{"formula": "step in which adsorbed CH3CHC and adsorbed O react to give adsorbed CH2CHC and adsorbed OH on Co(0001)", "xc": "harmonic transition-state theory on rev-vdW-DF2", "remark": "this method missed its lab check on barriers", "log10 of the forward rate constant in s⁻¹ (200 °C, per site at unit coverages)": 3.0, "log10 of the forward rate constant in s⁻¹ (300 °C, per site at unit coverages)": 4.7, "log10 of the forward rate constant in s⁻¹ (400 °C, per site at unit coverages)": 5.9, "log10 of the backward rate constant in s⁻¹ (300 °C, per site at unit coverages)": 7.0}
{"formula": "CCHC(C)CHCHCC* → CCHCCHCHCC* + C* on Ru(0001)", "xc": "harmonic transition-state theory on RPBE//rev-vdW-DF2", "log10 of the forward rate constant in s⁻¹ (200 °C)": 3.9, "log10 of the forward rate constant in s⁻¹ (300 °C)": 5.6, "log10 of the forward rate constant in s⁻¹ (400 °C)": 6.8, "log10 of the backward rate constant in s⁻¹ (300 °C, per site at unit coverages)": 4.0}
{"formula": "step in which adsorbed CH3CHC(O)CHCCC and adsorbed O react to give adsorbed CH2CHC(O)CHCCC and adsorbed OH on Ir(211)", "xc": "harmonic transition-state theory on r²SCAN+rVV10//rev-vdW-DF2", "remark": "the same calculation in rev-vdW-DF2 missed its lab check on barriers", "log10 of the forward rate constant in s⁻¹ (200 °C, per site at unit coverages)": -8.3, "log10 of the forward rate constant in s⁻¹ (300 °C, per site at unit coverages)": -4.6, "log10 of the forward rate constant in s⁻¹ (400 °C, per site at unit coverages)": -2.0, "log10 of the backward rate constant in s⁻¹ (300 °C, per site at unit coverages)": -7.5}
{"formula": "scission of surface-bound CHCHC(CHC)CHC into surface-bound CCHCCHC and C2H2 on Ni(111)", "xc": "harmonic transition-state theory on optB88-vdW//rev-vdW-DF2", "remark": "the same calculation in rev-vdW-DF2 missed its lab check on barriers", "log10 of the forward rate constant in s⁻¹ (200 °C)": 3.7, "log10 of the forward rate constant in s⁻¹ (300 °C)": 5.4, "log10 of the forward rate constant in s⁻¹ (400 °C)": 6.6, "log10 of the backward rate constant in s⁻¹ (300 °C, per site at unit coverages)": 4.1}